Calculations on a Mg<sub>Al</sub>-v<sub>O</sub> pair in θ-aluminum oxide (charge 0, spin 1/2, on the O site with 3 Al at a mean 1.83 Å and the Al site with 6 O at a mean 1.93 Å, about C1 symmetry, nucleus: Al with 5 O at 1.85 to 1.91 Å, 3.45 Å from the atom with the most spin) with r2SCAN on HSE06 geometries (remark: this charge is never the stable one) yield an aluminum-27 nuclear quadrupole coupling eQV_zz/h of 8.40 MHz and a Voronoi spin population of the atom of 0.117 electrons.